First-principles data

F at a subsurface interstitial site of the Al/Ni-terminated NiAl(110) surface, the most weakly bound atom of an adsorbed layer of 5.7 F atoms/nm² (4 per cell), with the others left on the surface, most stable site 2.15 to 4.3 Å deep by rev-vdW-DF2 (remark: metastable, as a structure with a displaced host atom lies over 1 eV lower) => F height above the topmost atoms of the clean surface -3.24 Å, minimum F–Al interatomic distance 1.86 Å, minimum F–Ni interatomic distance 2.03 Å, distance from F to its nearest F neighbor in the adlayer 5.18 Å, AIM atomic charge q_F -1.01 e
F in place of one Ru atom 4.4 Å below the Ru(10-11) surface by rev-vdW-DF2 => F height above the topmost atoms of the clean surface -4.05 Å, F displacement from the ideal lattice site 0.67 Å, minimum F–Ru interatomic distance 2.19 Å, AIM atomic charge q_F -0.67 e, greatest distance moved by a host atom 0.10 Å